* Ta3In5 (space group Im-3m): DFT-PBE (remark: doubtful: it includes the strain energy of another functional's geometry) enthalpy of mixing ΔH$_{mix}$ with respect to pure Im$\bar{3}$m tantalum and Im$\bar{3}$m indium 508.3 meV atom⁻¹